| Compound | Symmetry | Case | Method | Remark | Result |
|---|---|---|---|---|---|
| GaAlSb2 | #115 | ruthenium replacing aluminum (Ru_Al), an ordered alloy | HSE06 | - | maximum stable charge state 1 e |
| the reaction Ir(CH2CHCHCH2)* + O* → Ir(CH2CHCHCH)* + OH* on Ir(100) | - | - | rev-vdW-DF2 | - | C-H bond length in the transition state (breaking bond) 1.43 Å; forming H-O bond distance at the TS 1.16 Å; rigid-slab imaginary frequency at the first-order saddle point, given as a positive number 1098 cm⁻¹; Bader charge on the adsorbate in the transition state (net) -0.63 e; ZPE correction to the forward barrier -0.19 eV |
| wurtzite GaN | - | iridium interstitial (Ir_i), charge 0, spin 1/2, about Cs symmetry, nucleus: Ga with 4 N at 1.91 to 1.96 Å, 4.28 Å from the atom with the most spin | r²SCAN on HSE06 geometries | - | ⁶⁹Ga nuclear quadrupole coupling eQV_zz/h 3.99 MHz; Voronoi spin population of the atom 0.000 electrons |
| previously adsorbate-free (110) face of GaAs loaded with 0.7 HBr per square nanometer | - | 1.35 nm² cell | r²SCAN+rVV10 | from a provisional projection | mean Br-Ga ICOHP for added Br bonded to 1 Ga -5.96 eV; mean ICOBI per Br–Ga bond, added Br with 1 Ga neighbours 0.90 |
| c-In2O3 | - | gold replacing indium (Au_In), S6-symmetric In site, neutral, 1e20 defects/cm³ | PBEsol (partly with r²SCAN force constants) + T-matrix and Boltzmann transport | the same calculation in r2SCAN missed its lab check | 200 K lattice thermal conductivity 17.9 W/m·K; 400 K lattice thermal conductivity 8.40 W/m·K; 600 K lattice thermal conductivity 5.74 W/m·K |
| m-ZrO2 | - | pair made of niobium replacing zirconium and yttrium replacing zirconium (Nb_Zr–Y_Zr), charge -1, spin 1/2, about C1 symmetry, nucleus: O with 1 Nb at 2.02 Å and 2 Zr at 2.09 to 2.14 Å, 2.02 Å from the atom with the most spin | r²SCAN on HSE06 geometries | - | ¹⁷O quadrupolar coupling constant CQ -1.44 MHz; Voronoi spin population of the atom 0.029 electrons |
| SiMe3Cl adsorbed on amorphous Ta2O5 with 4.7 OH per nm² | - | coverage 0.79 per nm², reacted: split into SiC3H9 (on O) and Cl (unbound), 1 Si-Cl bond opened | rev-vdW-DF2//r²SCAN+rVV10 | not checked against measurements; one small patch, and a learned potential made the glass; the surface is metastable, as it has a lower form; other products may be lower | reactive adsorption energy relative to the gas-phase molecule (negative = exothermic) -1.39 eV |
| α-Al2O3 | R-3c | interstitial Ag, charge +1, atom: Al with 6 O at 1.82 to 2.08 Å and 1 Ag at 2.25 Å, 2.3 Å from the defect | r²SCAN ΔSCF | such values missed their lab check, which had only other elements; metastable, as the same atoms form a lower defect | Al 2p core-level binding energy shift from the defect-free crystal 0.63 eV; initial-state Al 2p binding-energy shift with respect to the pristine crystal 0.86 eV; screening contribution to the Al 2p binding-energy shift with respect to the pristine crystal -0.23 eV |
| Ru(hfac)2(CO)2 adsorbed on Ru(0001) precovered with 12.6 Si per nm² | - | 1.59 nm² cell, hfac: hexafluoroacetylacetonate | rev-vdW-DF2 | this method missed its lab check on clean surfaces; an adsorbed state may be short-lived; the layer has a lower arrangement that the search missed; the search may have missed a lower arrangement of the layer | adsorption energy (negative values indicate binding) -1.18 eV |
| amorphous mixed oxide of indium, gallium and zinc in the atomic proportions 1:4:1 | - | 12 non-hydroxyl O atoms (those within 4 Å of the defect) at interstitial H (charge -1; as a hydroxyl; nearest metals Ga at 2.3 Å, Ga at 2.4 Å, Ga at 2.6 Å, Ga at 2.7 Å and Ga at 2.8 Å) | r²SCAN | not checked against measurements; a learned potential made the glass; metals trap two of the electrons, and in HSE06 such forms are almost never as stable as charge +1; includes a lasting rearrangement of the glass; without the cell's charged background, about 0.2 eV higher per unit of positive charge | mean initial-state ΔEB(O 1s) relative to the same atoms with no defect 0.01 eV |
| amorphous Ga-Zn oxide (Ga:Zn = 1:2) | - | O atom (neighbours Ga at 1.83 Å (which has 4 O), Ga at 1.89 Å (4 O), Zn at 1.93 Å (4 O)), defect-free, quenched sample 3 | r²SCAN | not checked against measurements; a learned potential made the glass | initial-state O 1s core-level shift (CLS) from the mean O binding energy in the defect-free film -0.20 eV |
| clean rutile TiO2(110) slab | - | ordered monolayer of the carboxylic acid C7HF5O2 (R-COOH → RCOO* + H*, R = pentafluorophenyl, H* on a surface anion), 2.09 molecules per nm², 2 per cell | optB88-vdW on rev-vdW-DF2 geometries | this kind of calculation missed its lab check; sensitive to the slab's thickness; such changes were mostly too negative | coating-induced vacuum level shift without band bending -0.55 eV |
| 4H-SiC | #186 | iridium replacing carbon (Ir_C), 4H polytype, quasi-cubic (k) C site, charge -1, Ir relaxed off the site, no free-carrier scattering, 1e20 defects/cm³, averaged over directions | r²SCAN + T-matrix and Boltzmann transport | this method missed its lab check on dopants that give free carriers; the defect's scattering is probably a little low | LTC at 300 K with the defect modelled solely by changes in interatomic force constants 236 W/m·K |
| transition state for the gas-phase protolysis reaction SiHCl2N(CH3)2 + HCl → SiCl3N(CH3)2 + H2 | - | singlet path | ωB97X-D3(BJ) | - | H–H distance of the bond being formed 0.90 Å; forming H···H Mayer bond order 0.48 |
| Ni atom migration along the coincidence-matched Rh(111)/TiN(111) heterointerface with Ti-terminated TiN | - | matched at 16:13 surface cells, rotated by 13.9°, TiN strained by -0.4% and -0.4% | GGA-PBEsol | the same calculation in r2SCAN missed its lab check; an idealized interface; metastable, as the host can rebuild around the defect | migration barrier of the Ni_Rh–V_Rh complex in the [-101] direction 2.01 eV; migration barrier of the Ni_Rh–V_Rh complex in the [1-21] direction 2.01 eV |
| (10-10) face of AlN with all outermost Al singly NH2-terminated and all outermost N singly H-terminated | - | reaction N-H* + N-Al(NH2)2* → (N)2Al(NH2)* + NH3 (condensation; following N-H* + AlMe3 → N-AlMe2* + CH4 and then N-AlMe2* + NH3 → N-AlMe(NH2)* + CH4 and then N-AlMe(NH2)* + NH3 → N-Al(NH2)2* + CH4; the grafted Al is bonded to one N and one NH2 of the surface), 0.93 nm² cell | RPBE//r²SCAN+rVV10 | not checked against measurements; may be largely strain; the path ends above the lowest product, and the step's own rise may be far lower | effective barrier with desorption included (largest climb from any state to a later one along the reaction path) 1.73 eV |
| Ga at the Cu/TaN coincidence phase boundary, (111) plane of Cu against the Ta-terminated (0001) plane of WC-type TaN | - | substituting on the most compressed Cu site, one solute atom per 0.66 nm², matched at 4:3 surface cells, rotated by 30°, TaN strained by -0.6% and -0.6% | r²SCAN | not checked against measurements; an idealized interface, with no sites tried inside the TaN | impurity segregation energy with respect to the substitutional position in bulk Cu (negative = attractive) -0.04 eV |
| the gas-phase dissociative ionization e⁻ + MoCl(NCMe)2 → MoCl(NCMe)⁺ + MeCN + 2 e⁻ | - | NCMe: acetonitrile | B2GP-PLYP-D3(BJ)//ωB97X-D3(BJ) | not checked against measurements | 0 K thermochemical limit for the reaction 8.92 eV |
| Ca adatom on free-standing O-doped 1H-WSe2 monolayer (one upper-face Se replaced by O) | - | - | r²SCAN+rVV10 | this method missed its lab check | E_ads at the most favorable site, referenced to the isolated atom, positive for binding 1.96 eV; ETS (through-sheet penetration, free atom = 0) 2.62 eV; energy relative to bulk Ca at its deepest site 0.27 eV; ETS for penetration vs. bulk Ca 4.86 eV; energy of the most strongly bound site measured from the adatom state on the pristine sheet -0.99 eV; energy relative to an adatom on the pristine sheet at the transition state for passing through 3.59 eV |
| zinc-blende GaP | - | pair made of zinc replacing gallium and a phosphorus monovacancy (Zn_Ga–V_P), charge +1, spin 1/2, about C3v symmetry, nucleus: P with 4 Ga at 2.36 Å, 5.8 Å from the atom with the most spin, mean of 3 alike | PBEsol on HSE06 geometries | this charge is never the stable one | Voronoi spin population of the atom 0.009 electrons |
| gallium zinc oxide (amorphous, 2 Ga per 1 Zn) | - | O atom (bonded to 2 Ga and 1 Zn; 2.91 Å from the defect) at an O vacancy holding one H (charge -1; as H on metal; the missing O was bonded to 2 Ga and 2 Zn; nearest metals Ga at 1.8 Å, Zn at 2.1 Å, Zn at 2.1 Å, Ga at 2.4 Å and Ga at 3.3 Å) | HSE06 on r²SCAN geometries | such values missed their lab check; a learned potential made the glass; metals trap two of the electrons; includes a lasting rearrangement of the glass | ¹⁷O NMR quadrupolar coupling parameter C_Q 5.97 MHz |
| gas-phase protolysis Rh(CH2CHCHCH2)Cp + CH3C(O)OH → Rh(CH2CHCHCH2)(CH3C(O)O) + CpH | - | - | PW6B95-D3(BJ)//ωB97X-D3(BJ) | the same calculation in ωB97M-V missed its lab check on transition metals' reaction enthalpies | 298 K reaction enthalpy 99.0 kJ mol⁻¹ |
| ZnTe | #216 | palladium interstitial (Pd_i), with the pure elements as reservoirs | HSE06 | a lower state may be missing; a hybrid suits this metal reservoir poorly; not checked against measurements | midgap formation energy 0.50 eV; stable charge state q at midgap EF 0.00 e; formation energy (charge +1, Fermi level at VBM) 0.36 eV; formation energy (charge 0, Fermi level at VBM) 0.50 eV |
| Σ99 (771)[1-10] symmetric tilt grain boundary in fcc Cu | - | pulled along its normal at 0 K with the lateral lattice held, 66-site bicrystal 2.5 Å across at its narrowest with boundaries 12 Å apart, 450 eV cutoff | r²SCAN | not checked against measurements; a lower structure of the boundary exists | last normal stress before it first gives way 9.7 GPa |
| As2Se3 glass | - | reaction Se-Se + H2 → Se-H + H-Se of one molecule with one Se-Se bond, at one 2.36 Å bond picked as typical, with the attacked Se bonded to 1 Se and 1 As, and the leaving Se to 1 Se and 1 As at an angle of 108° to the bond | r²SCAN on r²SCAN+rVV10 geometries | barely checked against measurements; a learned potential made the glass; other bonds change too; probably about 0.2 eV too low, to judge by coupled cluster on molecules | energy of the activated complex relative to the free gas and the bare glass 1.59 eV; activation energy relative to the molecule's lowest-energy state next to the bond 0.96 eV |
| the gas-phase oxidative addition WCp2 + PH3 → WH(PH2)Cp2 | - | - | transition-state theory with Eckart tunneling on ωB97M-V//ωB97X-D3(BJ) | this method missed its lab check on rates; needs a change of spin, so may be far slower; may be far slower at low pressure; a path in another spin may be far faster; strong spin-orbit coupling is left out | log10 k_HPL (triplet pathway, T = 100 °C, k in cm³/molecule/s) -28.8; log10 k_HPL (triplet pathway, T = 200 °C, k in cm³/molecule/s) -25.4; log10 k_HPL (triplet pathway, T = 300 °C, k in cm³/molecule/s) -23.2; log10 k_HPL (triplet pathway, T = 400 °C, k in cm³/molecule/s) -21.5 |
| As dangling bond (backed by one As, one Ga and one In) with added SH near the interface of Al2O3 on As-terminated In0.5Ga0.5As(001) | - | 0.9 Å into the In0.5Ga0.5As from interface 1, the upper As-terminated (001) face of In0.5Ga0.5As against Al2O3 | HSE06 | one site in one model; the passivant doesn't stay bonded at the defect; the defect moves or rebonds away from this site; this method missed its lab check | Fermi contact coupling of 75As at the atom carrying the most spin, charge state -1 217.7 MHz |
| solid Al2(C4H11OSi)2(CH2SiMe3)4 (C4H11OSi has SMILES C[Si](C)(C)C[O-], CH2SiMe3 has SMILES C[Si](C)(C)[CH2-]) | - | molecular crystal, space group P-1, 2 formula units per primitive cell, hypothetical packing copied from the Ga analogue | PBE0-D4//rev-vdW-DF2 | the same calculation in rev-vdW-DF2 missed its lab check on differences between like compounds; melting and decomposition are ignored; this method overstates metal-organics' vapor pressures, on average over tenfold | log₁₀(P_sat/Pa) at 25 °C -4.5; log₁₀(P_sat/Pa) at 150 °C 2.9; log₁₀(P_sat/Pa) at 200 °C 4.7; log₁₀(P_sat/Pa) at 250 °C 6.2; T_subl at p_sat = 1 Torr 406 K |
| amorphous mixed oxide of indium, gallium and zinc in the atomic proportions 3:1:1 | - | H atom (neighbours Zn at 1.76 Å (which has 3 O), Zn at 1.79 Å (4 O); nearest O at 2.83 and 2.84 Å) at an O vacancy holding one H (charge +1; as H on metal; the missing O was bonded to 2 In and 2 Zn; nearest metals Zn at 1.7 Å, Zn at 1.8 Å, In at 2.5 Å, In at 2.7 Å and Zn at 3.6 Å) | r²SCAN | such values missed their lab check, which had only other elements; a learned potential made the glass | ²H quadrupole coupling C_Q (eQV_zz/h) 0.049 MHz; electric field gradient asymmetry parameter 0.32 |
| a Ga vacancy near the interface of SiO2 on GaN(1-100) | - | 1.5 Å into the GaN from interface 2, at a site bonded to 4 N | TASK | one site in one model; the defect moves or rebonds away from this site; the same calculation in HSE06 missed its lab check | (+3/+1) charge transition level above the VBM of GaN 0.30 eV; (+1/0) charge transition level above the VBM of GaN 0.26 eV |
| amorphous mixed oxide of indium, gallium and zinc in the atomic proportions 4:2:3 | - | Zn atom (bonded to 4 O; 2.43 Å from the defect) at interstitial H (charge -1; as a hydroxyl; nearest metals Zn at 2.4 Å, In at 2.7 Å, In at 2.8 Å, In at 2.8 Å and Ga at 3.4 Å) | HSE06 on r²SCAN geometries | such values missed their lab check; a learned potential made the glass; it may ionize in a larger cell; metals trap two of the electrons, and in HSE06 such forms are almost never as stable as charge +1; includes a lasting rearrangement of the glass | QCC C_Q for Zn-67 23.9 MHz |
| H_i in a-Ga-Zn-O (Ga:Zn = 1:1) | - | 162-atom sample no. 8 | HSE06 (relaxed in HSE06) + transition-state theory with r²SCAN prefactors | a learned potential made the glass; the activation energy is too high, to judge by measurements | log₁₀(D₀ / cm² s⁻¹) for charge state +1, 100–400 °C -2.1 |